Computed values

Crystal & Symmetry & Case & Theory & Remark & Result & experiment \\
\hline
Ti3Sn & Cmcm & - & r2SCAN & - & ρ 6.03 g/cm^3; energy relative to competing phases 14 meV per atom; density of states at the Fermi level 0.68 per eV per atom & Ti3Sn (P63/mmc): density = 6 g/cm³ \\
Tl2Se3Cl2 & P2 & - & G0W0@r²SCAN (with r²SCAN's spin-orbit coupling added) & - & calculated smallest direct gap from G0W0 with spin-orbit coupling 2.77 eV; calculated direct QP gap minus fundamental QP gap (G_0W_0, SOC included) 0.16 eV & - \\
A15 V3Ir & Pm-3n & - & phonons alone in r²SCAN, at 300 K & - & electronic mean free path ℓ at T = 300 K 8.4 nm & - \\
Y2Al2O5Cl2 & I4/mmm & - & r²SCAN+D4 & - & ρ 3.80 g/cm^3 & - \\
trigonal iridium ditelluride & - & - & r²SCAN+rVV10 & - & ωp (maximum over directions) 5.47 eV; plasma frequency averaged over directions in the layer plane 5.47 eV & - \\
SnCdPt & R-3m & - & r2SCAN & - & hyperbolic bandwidth 0.00 eV; C* (CIE L*C*h) 19; CIELAB L* 82; CIE a* 8; b* component in CIE L*a*b* color space 17; smallest principal plasma frequency ħω_p 6.78 eV & - \\
PdAu2O4 & I41/a & temperature: 300 & Boltzmann equation in PET-MAD, on a structure that the potential relaxed and DFT didn't & - & mean lattice thermal conductivity κL at 300 K (BTE, machine learning potential) 25.42 W/(m·K); largest principal value of the lattice thermal conductivity tensor at 300 K (machine learning interatomic potential, phonon BTE) 28.34 W/(m·K); MLIP-BTE phonon thermal conductivity at 300 K, minimised over all directions 19.6 W/(m·K); ratio of κL along the most conductive direction to that along the least conductive at 300 K (Boltzmann transport, ML interatomic potential) 1.45; directionally averaged lattice thermal conductivity κL of the isotopically pure crystal at 300 K from the phonon BTE with an ML potential 26.13 W/(m·K); phonon ⟨Γ/ω⟩ at 300 K (MLIP, BTE) 0.5 % & - \\
beryllium (Be) & P-3m1 & - & r2SCAN & - & total magnetic moment per atom 0.00 μB/atom & - \\
NiP3 & Im-3 & - & PBEsol, quasi-harmonic to first order & - & PBEsol coefficient of linear thermal expansion (CLTE) at 300 K, averaged over the three axes 7.7 ppm/°C; average αL (PBEsol, 300–1000 K) 8.9 ppm/°C; average Grüneisen parameter at 300 K (PBEsol) 1.24; (∂P/∂T)_V at 300 K from PBEsol 3.04 MPa/K & - \\
SrIBrF & I4/mmm & - & r2SCAN & - & cell volume per atom 32.8 Å³/atom & - \\
Cs2BiReO6 & R3m & - & r2SCAN & - & static relative permittivity 49.3 & - \\
Al2Ca3Si4 & P-62m & - & r2SCAN & - & ρ 2.45 g/cm^3; energy relative to competing phases 56 meV per atom; cohesion energy 3.98 eV per atom; density of states at the Fermi level 0.41 per eV per atom & - \\
Au2BaSb2 & I4/mmm & - & r2SCAN & - & enthalpy of formation -0.58 eV per atom & - \\
Bi2NaCs4 & R-3m & - & r²SCAN+rVV10 & - & total magnetic moment per atom 0.00 μB/atom & - \\
Sc2Re3Al & P63/mmc & - & PBEsol, quasi-harmonic to first order & - & PBEsol coefficient of linear thermal expansion (CLTE) at 300 K, averaged over the three axes 6.5 ppm/°C; average αL (PBEsol, 300–1000 K) 7.0 ppm/°C; average Grüneisen parameter at 300 K (PBEsol) 1.59; (∂P/∂T)_V at 300 K from PBEsol 3.69 MPa/K & - \\
Bi2OS2 & P4/nmm & - & r²SCAN+D4 & without LO-TO splitting & highest optical phonon frequency at Γ 483 cm-1 & - \\